Computed values

Calculations on the band of the O-H stretch of OH bonded to Ta (one mode per cell) at the reacting site after the step Ta-O-H* + HfCl4 → Ta-O-HfCl3* + HCl (earlier: TaCl5 binds at O-H and loses Cl as HCl, then H2O replaces the grafted group's Cl with OH, releasing HCl (four times)) on SiO2(101) (α-cristobalite, 4.9 single silanols/nm²) (1.6 nm² cell) with DFT-PBEsol (remark: such values missed their lab check in r2SCAN+rVV10; the product may have lower forms) yield a harmonic frequency of 3734 cm^-1. With r2SCAN with HSE06 band edges, we obtain for Gd_Si in α-silicon nitride (on the 6c site with 4 N neighbours at a mean 1.74 Å) (remark: the carriers may be the host's own; a charge may not be stable; this method missed its lab check) a lower limit of the stable charge states of -3 e. With DFT-HSE06, we obtain for interstitial H near the Si(001)/Al2O3 interface (0.2 Å into the amorphous Al2O3 from interface 1, the upper (001) face of Si against Al2O3, bonded to 1 O at charge +1, bonded to 1 Si at charge -1) (remark: one site in one model; shallow levels aren't counted; includes a wider rearrangement of the stack; its depth differs with its charge) a q(EF = E_VBM), Si of 1 e and a stable charge q with the Fermi energy at the bottom of the Si conduction band of -1 e. With harmonic transition-state theory on RPBE//rev-vdW-DF2, we obtain for the reaction AlH(CH3)2* → AlH(CH3)* + CH3* on Al-terminated γ-TiAl(110) precovered with 17.5 Al per nm² (1.37 nm² cell) (remark: the barrier may be far too high, as the top wasn't joined to the reactant; no saddle, as the path falls straight to the products) a log10(k_rev/s⁻¹) at 300 °C, per site at unit coverages of 7.4 and a log10 of the probability of reaction per surface impingement from the gas at 300 °C of -2.5.